Within r2SCAN+rVV10//rev-vdW-DF2, adsorbed PH on Si-terminated tetragonal MoSi2(112) (remark: the same calculation in rev-vdW-DF2 missed its lab check) is found to have a formation energy (against PH3(g) and H2(g)) of -0.93 eV.
Within r2SCAN on r2SCAN+rVV10 geometries, a surface Ru atom (bonded to H and 9 Ru, and to C of the adsorbate; level with the adsorbate-free surface's top heavy atom; one of 3 alike) beside reacted RuCp2 (split into C10H9Ru (on Ru) and H (on Ru)) on bare (0001)-oriented ruthenium surface (θ = 0.99 nm⁻²) (remark: other products may be lower) is found to have a Bader charge of Ru (ground state) of 0.03 e and a Bader charge of Ru (with the core hole, counting its charge) of -0.25 e.
Within PBEsol on HSE06 geometries, a H interstitial defect next to a H interstitial defect in MgO (charge -1, spin 1/2, about D2h symmetry, nucleus: O with 6 Mg at 2.05 to 2.19 Å and 1 H at 2.21 Å, 2.21 Å from the atom with the most spin, mean of 4 alike) (remark: this charge is never the stable one) is found to have an isotropic ¹⁷O hyperfine coupling a of -53.8 MHz, an axial ¹⁷O hyperfine coupling b (A∥ = a + 2b) of -7.53 MHz, a quadrupole coupling eQVzz/h of ¹⁷O of 0.54 MHz and a net spin on the atom (in its Voronoi cell) of 0.049 electrons.
Within LAK + Boltzmann transport with a constant mean free path, B2 RhGa (Pm-3m) (r2SCAN structure) (remark: not checked against measurements) is found to have a transverse orbital magnetoresistance Δρ/ρ (averaged over three axes, with field times mean free path at 100 T nm) of 0.48 %, a transverse orbital magnetoresistance Δρ/ρ (averaged over three axes, with field times mean free path at 1000 T nm) of 23 %, a longitudinal orbital magnetoresistance Δρ/ρ (averaged over three axes, with field times mean free path at 100 T nm) of 0.049 % and a longitudinal orbital magnetoresistance Δρ/ρ (averaged over three axes, with field times mean free path at 1000 T nm) of 1.2 %.
Within r²SCAN, an O atom (bonded to 3 In; 2.77 Å from the defect) at an O vacancy holding two H (charge +2; as one H on metal and a hydroxyl; the missing O was bonded to 2 In and 2 Zn; nearest metals Zn at 1.7 Å, Zn at 1.9 Å, In at 2.9 Å, In at 3.4 Å and Ga at 3.5 Å) in amorphous InGaZnO4 (cooled at 270 K/ps) (remark: such values missed their lab check; a learned potential made the glass; includes a lasting rearrangement of the glass) is found to have a quadrupole coupling C_Q of ¹⁷O of 6.62 MHz and a field-gradient asymmetry η of 0.52.
Within transition-state theory on RPBE with r2SCAN+rVV10's prefactor, a single Cu adatom on Ta(110) with Cu in a quarter of its top layer (remark: not checked against measurements; the added element's arrangement is assumed) is found to have a rate per path of hopping in the easiest direction (25 °C) of 1.9e+06 s⁻¹, a rate per path of hopping in the easiest direction (100 °C) of 3.2e+07 s⁻¹, a rate per path of hopping in the easiest direction (250 °C) of 8.2e+08 s⁻¹ and a rate per path of hopping in the easiest direction (400 °C) of 5e+09 s⁻¹.
Within ωB97X-D3(BJ), gaseous guan⁻ (singlet, anion of: the neutral radical of the N,N'-diisopropyl-2-dimethylamidoguanidinato ligand) is found to have a Hirshfeld charge on the C atom that bears no H of 0.09 e.
Within harmonic transition-state theory on rev-vdW-DF2, dissociation of adsorbed Al(CH3)BrCl into adsorbed Al(CH3)Br and an adsorbed Cl atom on Al-terminated γ-TiAl(110) (remark: this method missed its lab check on barriers) is found to have a log10 of the forward rate constant in s⁻¹ (200 °C) of 10.6, a log10 of the forward rate constant in s⁻¹ (300 °C) of 11.0, a log10 of the forward rate constant in s⁻¹ (400 °C) of 11.2, a log10 of the backward rate constant in s⁻¹ (300 °C, per site at unit coverages) of 12.1 and a log10 of the reaction probability per collision from the gas (300 °C) of 0.0.
Within r2SCAN+rVV10, HfCl4 adsorbed on a full inhibitor layer of butylphosphonic acid (bound by BuPO3H2 + OH* → PC4H10O3* + H2O; 5.4 per nm²), less one molecule per cell, on amorphous Al2O3 surface with an OH density of 7.2 nm⁻² (A = 1.11 nm² per cell) (remark: not checked against measurements; it binds more strongly between the inhibitors; one patch of a glass that a learned potential made; the reference layer relaxed to a lower form; the slab has a lower form) is found to have a molecular adsorption energy (negative if bound) of -0.86 eV.
Within r2SCAN+rVV10, polar orthorhombic (Pca21) HfO2 with Ba on 3.12% of the cation sites and compensating vacancies on 1.56% of the O sites ((001) thin film under -2% biaxial strain, one quasirandom Hf31BaO63 supercell) is found to have a volume per cation site of 32.52 Å³, a mean polar displacement of the anions from their fluorite sites of 0.305 Å and a mean in-plane stress (positive if tensile) of -9.8 GPa.
Within r2SCAN on r2SCAN+rVV10 geometries, a Br atom (bonded to Hf, and to Cu of the surface; one of 2 alike) of intact adsorbed HfBr4 on bare (111)-oriented copper surface (θ = 1.14 nm⁻²) is found to have a Bader charge of Br (ground state) of -0.56 e, a Bader charge of Br (with the core hole, counting its charge) of 0.01 e and an adsorbate's gain of Bader electrons with the core hole (which overstates the charge transfer) of 0.64.
An H atom (neighbours Zn at 1.71 Å (which has 3 O), Zn at 1.85 Å (3 O), Zn at 1.96 Å (4 O); nearest O at 2.57 and 2.59 Å; H at 1.96 Å) at an O vacancy holding two H (charge +1; as two H on metals; the missing O was bonded to 4 Zn; nearest metals Zn at 1.8 Å, Zn at 1.9 Å, Zn at 1.9 Å, Zn at 2.1 Å and Ga at 3.5 Å) in amorphous In-Ga-Zn-O (In:Ga:Zn = 5:1:6) was studied in HSE06 on r2SCAN geometries (remark: a learned potential made the glass; the structure isn't a minimum in HSE06; this form is never the stable one in HSE06), where its isotropic ¹H hyperfine coupling equals 427 MHz, its principal ¹H hyperfine value (smallest in size) equals 425 MHz, its principal ¹H hyperfine value (middle in size) equals 428 MHz and its principal ¹H hyperfine value (largest in size) equals 428 MHz.
SiC* on Mo(321) was studied in r2SCAN+rVV10//rev-vdW-DF2 (remark: the same calculation in rev-vdW-DF2 missed its lab check), where its formation energy (against CH4(g), SiH4(g) and H2(g)) equals -0.84 eV.
Within HSE06 ΔSCF on r2SCAN geometries, As on Si's site next to F on O's site in α-quartz SiO2 (P3221) (charge 0, atom: O with 1 Si at 1.63 Å and 1 As at 1.79 Å, 1.7 Å from the defect) (remark: such values missed their lab check) is found to have a core-level O 1s binding-energy shift (relative to the perfect crystal) of -0.76 eV.
Within r2SCAN+rVV10 with HSE06 band edges, an Al atom occupying a Cd lattice site in wurtzite CdSe (P63mc, no. 186) (remark: this method missed its lab check) is found to have a highest stable charge of 1 e and a lowest stable charge of 0.00 e.
gaseous SO (name: sulfur monoxide) was studied in ωB97X-D3(BJ), where its zero-point energy equals 0.076 eV and its harmonic wavenumber equals 1220 cm-1.
The reaction MoO2Cl2 → MoO2Cl* + Cl* at a full inhibitor layer of trimethoxy(propyl)silane (bound by Si(nPr)(OMe)3 + H* → SiC5H13O2* + CH4O; 2.5 per nm²) on amorphous HfO2 surface with an OH density of 6.7 nm⁻² (1.19 nm² supercell, gas pressure 10 Pa) was studied in transition-state theory on r2SCAN+rVV10 (remark: not checked against measurements; from a constrained structure, not a true saddle; one patch of a glass that a learned potential made; the top may be a constrained point on the way into the layer; with estimated vibrations), where its Arrhenius activation energy of the reaction from the adsorbed state (400 °C) equals 0.20 eV, its log10 of the prefactor of the reaction from the adsorbed state in s⁻¹ (400 °C) equals 12.2, its log10 of the rate constant of the reaction from the adsorbed state in s⁻¹ (400 °C) equals 10.7 and its log10 of the forward rate per site in s⁻¹, ignoring the reverse reaction (400 °C) equals 0.3.
Within HSE06 on r2SCAN geometries, InAs (F-43m) with 6.25% of the As atoms replaced by Si (1.1×10²¹ cm⁻³) (periodic doping, neutral charge state, lattice vectors held at pristine r2SCAN+rVV10 values, SOC off) (remark: not checked against measurements) is found to have a Fermi level below the valence band edge of 0.273 eV and a Fermi level below the conduction band edge of 0.659 eV.
Within DD-PBE0 on HSE06 geometries, a vacancy of Ga in wurtzite GaN (P63mc) (charge 0, spin 3/2, about C3v symmetry, nucleus: N with 4 Ga at 1.94 to 1.96 Å, 3.03 Å from the atom with the most spin, mean of 9 alike) is found to have an isotropic ¹⁴N hyperfine coupling a of 0.81 MHz, an axial ¹⁴N hyperfine coupling b (A∥ = a + 2b) of 0.65 MHz, a quadrupole coupling eQVzz/h of ¹⁴N of 0.09 MHz and a net spin on the atom (in its Voronoi cell) of 0.033 electrons.
Within ωB97M-V//ωB97X-D3(BJ), the gas-phase dissociation TiCl(OEt)⁻ → TiCl⁻ + OEt (remark: not checked against measurements; a structure keeps a stray imaginary mode) is found to have a dissociation energy at 0 K of 4.52 eV.
CH3CCH adsorbed on the Si-terminated NbSi2(10-12) surface was studied in rev-vdW-DF2 (remark: this method missed its lab check), where its adsorption energy (negative if bound) equals -2.55 eV and its formation energy (against CH4(g) and H2(g)) equals 2.28 eV.
An Al interstitial in trigonal Pd2Al3 (P-3m1, no. 164) (interstitial void site, not a split interstitial, lowest-energy configuration found) was studied in PBEsol + dilute-defect thermodynamics with r2SCAN vibrations (remark: not checked against measurements), where its log10 of the equilibrium concentration per lattice site at 400 °C (stoichiometric crystal) equals -2.9, its log10 of the equilibrium concentration per lattice site at 400 °C (0.2 at.% excess Al) equals -2.5 and its log10 of the equilibrium concentration per lattice site at 400 °C (0.2 at.% excess Pd) equals -3.3.
the gas-phase reaction HfCl → Hf + Cl was studied in PBE0-D3(BJ) (remark: spin-orbit coupling is treated only roughly), where its Hf-Cl distance to the leaving ligand in the reactant equals 2.286 Å, its total Wiberg-Mayer bond order to the leaving ligand equals 1.22, its relaxed force constant of the bond that breaks equals 249 N/m, its Bader charge on the leaving ligand in the reactant equals -0.64 e and its electronic dissociation energy to unrelaxed fragments equals 489 kJ/mol.
Within transition-state theory with Eckart tunneling on PBE0-D3(BJ)//ωB97X-D3(BJ), the gas-phase ligand exchange SiCl(CH3)3 + Si2H6 → SiH(CH3)3 + SiH3SiH2Cl (remark: not checked against measurements) is found to have a log10 of the rate constant in cm³ molecule⁻¹ s⁻¹ (100 °C, high-pressure limit) of -38.9, a log10 of the rate constant in cm³ molecule⁻¹ s⁻¹ (200 °C, high-pressure limit) of -33.7, a log10 of the rate constant in cm³ molecule⁻¹ s⁻¹ (300 °C, high-pressure limit) of -30.2 and a log10 of the rate constant in cm³ molecule⁻¹ s⁻¹ (400 °C, high-pressure limit) of -27.8.